crystal	space group	system	theory	remark	result
keithconnite (Pd20Te7)	-	I_{Te} (12-fold site), substituted fraction x = 1/14	LDA	-	DOS within ~0.4 eV of E_F 0.461 states/eV per atom
(311)-oriented VMo surface	No. 227	11.0 Å thick film	LDA	-	DOS within ~0.2 eV of E_F 0.988 states/eV per atom
V2AlFe5	C222	-	PBEsol+DMFT	-	maximum long-time d-shell magnetic moment in the paramagnetic phase 1.584 μB; largest instantaneous d-shell moment m_inst 2.267 μB
InSb2Te4	No. 166	two-dimensional (2D) nanosheet, 1L nanosheet	HSE03	-	work function φ 4.63 eV
BaSeS	Cc	-	PBEsol	-	mean atomic volume 30.1 Å³/atom
(110)-oriented TiV2Mo surface	No. 216	8.6 Å thick film	mBEEF	-	work function φ 4.56 eV
SrNiGa3	No. 107	-	PBEsol+DMFT	-	maximum long-time d-shell magnetic moment in the paramagnetic phase 0.051 μB; largest instantaneous d-shell moment m_inst 0.966 μB
CaMgP2TeSe5	P1	-	rev-vdW-DF2	-	mean atomic volume 26.4 Å³/atom
TaNbN	No. 8	-	r2SCAN	-	lattice parameter a 5.299 Å; unit cell dimension b 9.180 Å; unit-cell parameter c 4.957 Å; mass density 11.89 g/cm³; mean nearest-neighbour (NN) spacing 2.152 Å; ∠(a, c) of the conventional cell 90.01 °
Sc3GeTe2	No. 15	Ni_{Ge}, substituted fraction x = 1/6	r2SCAN	-	DOS within ~0.4 eV of E_F 0.385 states/eV per atom
(110)-oriented Fe5O8 surface	No. 12	14.3 Å thick film	PBEsol	-	work function φ 5.59 eV
Zn3In2Ge3N8	Cmm2	neutral Zn-on-Ge antisite (site 1 of 2), 32-atom cell, from the pure elements	PET-OMAD-S (machine-learned potential)	-	formation energy E_f 0.20 eV
Fe4Co5	No. 139	-	PBEsol	without LO-TO splitting	top zone-centre optical mode 318 cm^-1
CoCu6Al	No. 166	-	r2SCAN	-	DOS within ~0.2 eV of E_F 0.336 states/eV per atom; near-E_F spin polarization -10.34 %; maximum site-projected spin moment 1.926 μB
ZrTa2WC4	-	film with its surfaces parallel to the (11-20) planes, ca. 8 Å thick, outermost tantalum exchanged for niobium	PBEsol	-	DOS within ~0.2 eV of E_F 0.476 states/eV per atom
TaMo2Si6	No. 21	-	vdW-DF3-opt2	-	DOS within ~0.4 eV of E_F 0.271 states/eV per atom